First-principles data

calcium titanate [P4mm] / SevenNet-l3i5+D3(BJ) (machine-learned potential) / enthalpy of formation -3.18 eV per atom [lab value: CaTiO3 (β): formation enthalpy = -3.4423 eV/atom (298 K)]
ZnSn2O5 [Cmcm] / LAK (remark: doubtful: it includes the strain energy of another functional's geometry) / enthalpy of formation -1.89 eV per atom
PtCoGeSi [P21/m] / DFT-LDA (remark: doubtful: it includes the strain energy of another functional's geometry) / enthalpy of formation -0.58 eV per atom
IrCoSi4 [P4/mmm] / DFT (PBEsol) (remark: doubtful: it includes the strain energy of another functional's geometry) / enthalpy of formation -0.56 eV per atom
tungsten disulfide [Pa-3] / vdW-DF-cx / enthalpy of formation -0.39 eV per atom [lab value: WS2 (P63/mmc): formation enthalpy = -62 kcal/mol (298 K)]
NaZnO4 [P2/m] / PBE+D3(BJ) (remark: doubtful: it includes the strain energy of another functional's geometry) / enthalpy of formation -0.75 eV per atom
silane [Cmcm] / DFT (PBEsol) / enthalpy of formation 0.36 eV per atom
CaCuOSe [Pmmm] / PBE+D4 / enthalpy of formation -1.03 eV per atom
InGaAl2O6 [R3] / MACE-MPA-0 (machine-learned potential) / enthalpy of formation -2.46 eV per atom
CrCuSeTe [P3m1] / DFT (PBEsol) / enthalpy of formation -0.13 eV per atom
magnesium tin nitride [Ima2] / PBE+D3 / enthalpy of formation 0.06 eV per atom
Zr3S [P6322] / SevenNet-l3i5 (machine-learned potential) (remark: doubtful: it relaxed to a cell whose proportions differ from the given one's by over 8%) / enthalpy of formation -0.73 eV per atom
NaAgIBr [R3m] / WC / enthalpy of formation -0.92 eV per atom
Ti2Ru3RhAl2 [P4/mmm] / DFT (PBE) / enthalpy of formation -0.78 eV per atom
WNbC [P3m1] / AM05 / enthalpy of formation -0.35 eV per atom
ScTi4TaGa8 [C2/m] / DFT (PBE) / enthalpy of formation -0.41 eV per atom